DFT results

LaYGeI₂, nanosheet, +1.5% biaxial strain in its plane | GGA-PBE | mean electron mass: 0.28 electron masses
silicon dioxide (SiO₂) [C2/c], -1.5% biaxial strain in the (001) plane | Vashishta (force field) | energy relative to the unstrained cell: 1.375 meV/atom | mean in-plane stress, positive in tension: -1.063 GPa
CoAg₂Al₂ [R3̄m], spins alternating (11-20) planes | WC (remark: doubtful: it includes the strain energy of another functional's geometry) | energy relative to the ferromagnetic start: 17.54 meV per Co atom
B₃NP₂ [P3m1] | GGA-PBE | volume: 9.9 Å³ per atom
ordered Ge₁.₅Sn₁.₅C [R3m] | PET-OMat-S (machine-learned potential) (remark: without LO-TO splitting) | top optical phonon: 741 cm⁻¹
InGa2AlTe4 [P3m1] | PET-OMat-S+D3(BJ) (machine-learned potential) | elastic constant C44: 9.02 GPa
SnCO₄ [P4/nbm] | DFT-LDA | energy of formation: -1.23 eV per atom
ordered Si₀.₅Ge₀.₅ [Cm] | GFN1-xTB (tight binding) | calculated smallest direct gap: 0.393 eV